Calculations on F at a subsurface interstitial site of Al-terminated θ-CuAl₂(001) (1.4 F atoms/nm², most stable site up to 2.15 Å deep) with rev-vdW-DF2 yield a F z-coordinate relative to the top atoms of the clean slab (positive towards vacuum) of -1.71 Å, a distance from the fluorine atom to its nearest aluminum neighbor of 1.83 Å and an AIM atomic charge q_F of -1.05 e.